tetragonal perovskite lead(II) titanate, (110) in-plane biaxial strain of +3%, no out-of-plane cell relaxation / r2SCAN0 / calculated band gap: 4.02 eV
Si6CGe5 [P3m1], at 2 GPa / PBEsol / calculated band gap: 0.00 eV
CuPt-ordered InGaSb2 [R3m], +2.4% biaxial strain in the (0001) plane / TPSS / calculated band gap: 0.00 eV; vs expt.: unstrained Ga0.5In0.5Sb (alloy, F-43m): band gap = 0.34 eV
B5P3As2 [R3m, #160], under uniaxial strain of +3% in the [0001] direction, other dimensions fixed / GFN1-xTB (tight binding) / calculated band gap: 1.69 eV